1. SnCdSe<sub>2</sub> (space group P4/mmm): rVV10 formation energy -0.47 eV/atom